amorphous InGaZnO4, hydroxyl's O at interstitial H (charge -1; with two electrons trapped on metals) / LAK on r2SCAN geometries (remark: such values missed their lab check; a learned potential made the glass; some sites may ionize in a larger cell; some sites aren't minima in HSE06; most sites include a lasting rearrangement of the glass; most sites are probably less stable than at charge +1) / size of the quadrupole coupling C_Q of ¹⁷O (mean over 63 sites): 5.84 MHz / size of the quadrupole coupling C_Q of ¹⁷O (lowest of 63 sites): 4.08 MHz / size of the quadrupole coupling C_Q of ¹⁷O (highest of 63 sites): 7.77 MHz / scatter (1σ) of the size of the quadrupole coupling C_Q of ¹⁷O (over 63 sites): 0.82 MHz / size of the quadrupole coupling C_Q of ¹⁷O (mean over the 4 sites where it's bonded to 2 Ga): 6.03 MHz / size of the quadrupole coupling C_Q of ¹⁷O (mean over the 3 sites where it's bonded to 2 Ga and 1 Zn): 5.53 MHz
amorphous mixed oxide of indium, gallium and zinc in the atomic proportions 2:3:1, hydroxyl's O at interstitial H (charge +1) / r2SCAN meta-GGA (remark: such values missed their lab check; a learned potential made the glass; some sites include a lasting rearrangement of the glass) / size of the quadrupole coupling C_Q of ¹⁷O (mean over 8 sites): 5.88 MHz / size of the quadrupole coupling C_Q of ¹⁷O (lowest of 8 sites): 5.07 MHz / size of the quadrupole coupling C_Q of ¹⁷O (highest of 8 sites): 6.93 MHz / scatter (1σ) of the size of the quadrupole coupling C_Q of ¹⁷O (over 8 sites): 0.60 MHz
amorphous GaZnO_x (Ga/Zn = 1/5), O atom (of those within 4 Å) whose 1s level changes most at interstitial H (charge -1) / r2SCAN meta-GGA (remark: such values missed their lab check; a learned potential made the glass; some sites include a lasting rearrangement of the glass; most sites probably have a lower form) / size of the quadrupole coupling C_Q of ¹⁷O (mean over 8 sites): 3.19 MHz / size of the quadrupole coupling C_Q of ¹⁷O (lowest of 8 sites): 1.54 MHz / size of the quadrupole coupling C_Q of ¹⁷O (highest of 8 sites): 5.01 MHz / scatter (1σ) of the size of the quadrupole coupling C_Q of ¹⁷O (over 8 sites): 1.26 MHz
amorphous InZnO_x (In/Zn = 1/5), O atom (of those within 4 Å) whose 1s level changes most at an O vacancy (charge +2) / LAK on r2SCAN geometries (remark: such values missed their lab check; a learned potential made the glass; some sites include a lasting rearrangement of the glass) / size of the quadrupole coupling C_Q of ¹⁷O (mean over 8 sites): 2.34 MHz / size of the quadrupole coupling C_Q of ¹⁷O (lowest of 8 sites): 1.45 MHz / size of the quadrupole coupling C_Q of ¹⁷O (highest of 8 sites): 3.44 MHz / scatter (1σ) of the size of the quadrupole coupling C_Q of ¹⁷O (over 8 sites): 0.66 MHz / size of the quadrupole coupling C_Q of ¹⁷O (mean over the 3 sites where it's bonded to 1 In and 3 Zn): 2.90 MHz / size of the quadrupole coupling C_Q of ¹⁷O (mean over the 4 sites where it's bonded to 4 Zn): 1.87 MHz
amorphous mixed oxide of indium, gallium and zinc in the atomic proportions 1:3:6, O atom (of those within 4 Å) whose 1s level changes most at interstitial H (charge -1) / r2SCAN meta-GGA (remark: such values missed their lab check; a learned potential made the glass; some sites include a lasting rearrangement of the glass; most sites probably have a lower form) / size of the quadrupole coupling C_Q of ¹⁷O (mean over the 3 sites where it's bonded to 1 Ga and 3 Zn): 2.68 MHz
amorphous In-Ga-Zn oxide (In:Ga:Zn = 5:1:6), hydroxyl's O at an O vacancy holding two H (charge +2) / HSE06 on r2SCAN geometries (remark: such values missed their lab check; a learned potential made the glass; some sites include a lasting rearrangement of the glass) / size of the quadrupole coupling C_Q of ¹⁷O (mean over 4 sites): 3.40 MHz / size of the quadrupole coupling C_Q of ¹⁷O (lowest of 4 sites): 2.72 MHz / size of the quadrupole coupling C_Q of ¹⁷O (highest of 4 sites): 3.77 MHz / scatter (1σ) of the size of the quadrupole coupling C_Q of ¹⁷O (over 4 sites): 0.48 MHz
amorphous InZnO_x (In/Zn = 5/1), O atom (of those within 4 Å) whose 1s level changes most at an O vacancy (charge +2) / HSE06 on r2SCAN geometries (remark: such values missed their lab check; a learned potential made the glass; some sites aren't minima in HSE06; some sites include a lasting rearrangement of the glass) / size of the quadrupole coupling C_Q of ¹⁷O (mean over 8 sites): 3.31 MHz / size of the quadrupole coupling C_Q of ¹⁷O (lowest of 8 sites): 1.22 MHz / size of the quadrupole coupling C_Q of ¹⁷O (highest of 8 sites): 6.11 MHz / scatter (1σ) of the size of the quadrupole coupling C_Q of ¹⁷O (over 8 sites): 1.75 MHz
amorphous mixed oxide of indium, gallium and zinc in the atomic proportions 4:1:1, hydroxyl's O at interstitial H (charge +1) / LAK on r2SCAN geometries (remark: such values missed their lab check; a learned potential made the glass; some sites aren't minima in HSE06; some sites include a lasting rearrangement of the glass) / size of the quadrupole coupling C_Q of ¹⁷O (mean over 16 sites): 5.04 MHz / size of the quadrupole coupling C_Q of ¹⁷O (lowest of 16 sites): 3.19 MHz / size of the quadrupole coupling C_Q of ¹⁷O (highest of 16 sites): 6.46 MHz / scatter (1σ) of the size of the quadrupole coupling C_Q of ¹⁷O (over 16 sites): 0.90 MHz / size of the quadrupole coupling C_Q of ¹⁷O (mean over the 3 sites where it's bonded to 2 In): 5.01 MHz / size of the quadrupole coupling C_Q of ¹⁷O (mean over the 5 sites where it's bonded to 2 In and 1 Zn): 4.76 MHz
amorphous mixed oxide of indium, gallium and zinc in the atomic proportions 4:2:3, O atom (of those within 4 Å) whose 1s level changes most at an O vacancy (charge 0) / HSE06 on r2SCAN geometries (remark: such values missed their lab check; a learned potential made the glass; some sites may ionize in a larger cell; some sites include a lasting rearrangement of the glass) / size of the quadrupole coupling C_Q of ¹⁷O (mean over 19 sites): 3.63 MHz / size of the quadrupole coupling C_Q of ¹⁷O (lowest of 19 sites): 1.83 MHz / size of the quadrupole coupling C_Q of ¹⁷O (highest of 19 sites): 5.39 MHz / scatter (1σ) of the size of the quadrupole coupling C_Q of ¹⁷O (over 19 sites): 1.12 MHz / size of the quadrupole coupling C_Q of ¹⁷O (mean over the 3 sites where it's bonded to 3 In and 1 Zn): 2.74 MHz / size of the quadrupole coupling C_Q of ¹⁷O (mean over the 3 sites where it's bonded to 1 In, 1 Ga and 1 Zn): 4.71 MHz
amorphous In-Ga-Zn oxide (In:Ga:Zn = 2:1:2), hydroxyl's O at an O vacancy holding two H (charge +2) / LAK on r2SCAN geometries (remark: such values missed their lab check; a learned potential made the glass; some sites aren't minima in HSE06) / size of the quadrupole coupling C_Q of ¹⁷O (mean over 4 sites): 4.53 MHz / size of the quadrupole coupling C_Q of ¹⁷O (lowest of 4 sites): 3.58 MHz / size of the quadrupole coupling C_Q of ¹⁷O (highest of 4 sites): 5.28 MHz / scatter (1σ) of the size of the quadrupole coupling C_Q of ¹⁷O (over 4 sites): 0.74 MHz
amorphous In-Ga-Zn oxide (In:Ga:Zn = 1:4:1), hydroxyl's O at interstitial H (charge -1; with two electrons trapped on metals) / HSE06 on r2SCAN geometries (remark: such values missed their lab check; a learned potential made the glass; some sites may ionize in a larger cell; some sites include a lasting rearrangement of the glass; most sites are probably less stable than at charge +1) / size of the quadrupole coupling C_Q of ¹⁷O (mean over 8 sites): 6.09 MHz / size of the quadrupole coupling C_Q of ¹⁷O (lowest of 8 sites): 4.63 MHz / size of the quadrupole coupling C_Q of ¹⁷O (highest of 8 sites): 7.70 MHz / scatter (1σ) of the size of the quadrupole coupling C_Q of ¹⁷O (over 8 sites): 1.10 MHz
amorphous In-Zn oxide (In:Zn = 1:1), hydroxyl's O at interstitial H (charge +1) / HSE06 on r2SCAN geometries (remark: such values missed their lab check; a learned potential made the glass; some sites aren't minima in HSE06; most sites include a lasting rearrangement of the glass) / size of the quadrupole coupling C_Q of ¹⁷O (mean over the 3 sites where it's bonded to 1 In and 2 Zn): 5.71 MHz / size of the quadrupole coupling C_Q of ¹⁷O (mean over the 3 sites where it's bonded to 3 Zn): 3.87 MHz
amorphous mixed oxide of indium, gallium and zinc in the atomic proportions 3:2:1, O atom (of those within 4 Å) whose 1s level changes most at interstitial H (charge -1) / LAK on r2SCAN geometries (remark: such values missed their lab check; a learned potential made the glass; some sites aren't minima in HSE06; some sites include a lasting rearrangement of the glass; most sites probably have a lower form) / size of the quadrupole coupling C_Q of ¹⁷O (mean over 7 sites): 3.77 MHz / size of the quadrupole coupling C_Q of ¹⁷O (lowest of 7 sites): 1.83 MHz / size of the quadrupole coupling C_Q of ¹⁷O (highest of 7 sites): 6.52 MHz / scatter (1σ) of the size of the quadrupole coupling C_Q of ¹⁷O (over 7 sites): 1.68 MHz
amorphous InGaO_x (In/Ga = 1/1), hydroxyl's O at interstitial H (charge -1; with two electrons trapped on metals) / HSE06 on r2SCAN geometries (remark: such values missed their lab check; a learned potential made the glass; some sites may ionize in a larger cell; some sites aren't minima in HSE06; most sites include a lasting rearrangement of the glass; most sites are probably less stable than at charge +1) / size of the quadrupole coupling C_Q of ¹⁷O (mean over 16 sites): 5.13 MHz / size of the quadrupole coupling C_Q of ¹⁷O (lowest of 16 sites): 3.57 MHz / size of the quadrupole coupling C_Q of ¹⁷O (highest of 16 sites): 7.09 MHz / scatter (1σ) of the size of the quadrupole coupling C_Q of ¹⁷O (over 16 sites): 0.90 MHz / size of the quadrupole coupling C_Q of ¹⁷O (mean over the 3 sites where it's bonded to 2 In and 1 Ga): 4.55 MHz / size of the quadrupole coupling C_Q of ¹⁷O (mean over the 4 sites where it's bonded to 3 In): 5.41 MHz
amorphous In-Ga-Zn oxide (In:Ga:Zn = 1:1:4), O atom (of those within 4 Å) whose 1s level changes most at an O vacancy holding two H (charge 0) / HSE06 on r2SCAN geometries (remark: such values missed their lab check; a learned potential made the glass; some sites include a lasting rearrangement of the glass) / size of the quadrupole coupling C_Q of ¹⁷O (mean over 4 sites): 2.49 MHz / size of the quadrupole coupling C_Q of ¹⁷O (lowest of 4 sites): 2.05 MHz / size of the quadrupole coupling C_Q of ¹⁷O (highest of 4 sites): 3.33 MHz / scatter (1σ) of the size of the quadrupole coupling C_Q of ¹⁷O (over 4 sites): 0.57 MHz
amorphous mixed oxide of indium, gallium and zinc in the atomic proportions 3:1:1, O atom (of those within 4 Å) whose 1s level changes most at an O vacancy (charge +2) / LAK on r2SCAN geometries (remark: such values missed their lab check; a learned potential made the glass; some sites aren't minima in HSE06; some sites include a lasting rearrangement of the glass) / size of the quadrupole coupling C_Q of ¹⁷O (mean over 16 sites): 3.67 MHz / size of the quadrupole coupling C_Q of ¹⁷O (lowest of 16 sites): 1.23 MHz / size of the quadrupole coupling C_Q of ¹⁷O (highest of 16 sites): 6.33 MHz / scatter (1σ) of the size of the quadrupole coupling C_Q of ¹⁷O (over 16 sites): 1.46 MHz / size of the quadrupole coupling C_Q of ¹⁷O (mean over the 3 sites where it's bonded to 2 In and 1 Ga): 5.21 MHz / size of the quadrupole coupling C_Q of ¹⁷O (mean over the 3 sites where it's bonded to 3 In): 5.20 MHz